Computed values

Within r2SCAN meta-GGA, orthorhombic La$_2$Ni$_3$Ge$_5$ (Ibam) is found to have a net magnetic moment μ of 0.00 μ_B/atom.

monoclinic Bi$_{24}$IrSb$_7$Se$_{48}$ (Cm) was studied in r²SCAN+rVV10, where its net magnetic moment μ equals 0.00 μ_B/atom.

Within r2SCAN meta-GGA, tetragonal Rh$_2$CdGa (P4/mmm) is found to have a net magnetic moment μ of 0.00 μ_B/atom.

Tm2(CN2)3 (C2/m) was studied in r2SCAN meta-GGA (remark: 4f moments left out), where its net magnetic moment μ equals 0.00 μ_B/atom.

Within r2SCAN meta-GGA, Nb36Ga17C18P (P-6m2) is found to have a net magnetic moment μ of 0.00 μ_B/atom.

Within HSE06 hybrid DFT, monoclinic Zn$_4$Fe$_4$ScRh$_3$O$_{16}$ (C2/m) is found to have a net magnetic moment μ of 0.00 μ_B/atom.

ScAlO3 perovskite (Pnma) was studied in HSE06 hybrid DFT, where its net magnetic moment μ equals 0.00 μ_B/atom.

Within r²SCAN+rVV10, cubic NaAg$_3$TiSe$_4$ (P$\bar{4}$3m) is found to have a net magnetic moment μ of 0.00 μ_B/atom.

Within r2SCAN meta-GGA, monoclinic Gd$_7$Sc$_8$RuO$_{16}$ (Pm) (remark: the magnetic order is undecided) is found to have a net magnetic moment μ of 0.01 μ_B/atom.

body-centered cubic SF$_6$ was studied in rev-vdW-DF2, where its net magnetic moment μ equals 0.00 μ_B/atom.

Within r2SCAN meta-GGA, V3Mn4Al (Pmmm) is found to have a net magnetic moment μ of 0.51 μ_B/atom.

triclinic NiSnF$_4$ (P$\bar{1}$) was studied in HSE06 hybrid DFT, where its net magnetic moment μ equals 0.00 μ_B/atom.

Within r2SCAN meta-GGA, monoclinic SrMo$_5$O$_8$ (P2$_1$/c) is found to have a net magnetic moment μ of 0.00 μ_B/atom.

Within r2SCAN meta-GGA, Sr2Pt2Cd (Immm) is found to have a net magnetic moment μ of 0.00 μ_B/atom.

Ti18C15N (C2/m) was studied in r2SCAN meta-GGA, where its net magnetic moment μ equals 0.00 μ_B/atom.

tetragonal ZnZr$_8$N$_4$ (I4/m) was studied in r²SCAN+rVV10, where its net magnetic moment μ equals 0.00 μ_B/atom.